Computed values

According to r²SCAN+rVV10, the reaction HfCl4 → HfCl3* + Cl* at a full inhibitor layer of phenylphosphonic acid (bound by PhPO3H2 + OH* → PC6H5O3* + H* + H2O; 3.3 per nm²), less one molecule per cell, on a-HfO2 with a surface OH coverage of 6.7 per nm² (supercell area of 1.19 nm²) (remark: not checked against measurements; in the adsorbed product the ligand only bridges to the surface; one patch of a glass that a learned potential made) has a ΔE_r for forming the adsorbed products from the non-interacting reactants of -1.07 eV.